Computed values

When monoclinic Bi2InS12Y5 (C2/c) is calculated with DFT-HSE06, the V/N is 25.8 Å3/atom.